First-principles data

We ran r2SCAN on TiNiSi-type MnNiSi and found that its DOS near EF (about ±0.4 eV) is 0.344 states/eV per atom, its electron spin polarization in an energy window around EF is -29.10 % and its maximum local spin moment is 3.229 μB.